crystal & space group & method & B$_0$ [GPa] \\
\hline
N$_3$Na$_3$W & Cc & r²SCAN+rVV10 & 59 \\
BiInTe & P-3m1 & DFT (r2SCAN) & 18 \\